Calculated properties

| formula | theory | remark | thermodynamic energy threshold E_thr at 0 K [eV] |
|---|---|---|---|
| the gas-phase dissociative electron attachment e⁻ + WF3Cl → WF3 + Cl⁻ | PBE0-D3(BJ)//ωB97X-D3(BJ) | not checked against measurements; a ground state's spin is unsure | 0.19 |
| gas-phase electron-impact dissociative ionization BO + e⁻ → B⁺ + O + 2e⁻ | PBE0-D3(BJ)//ωB97X-D3(BJ) | not checked against measurements | 16.97 |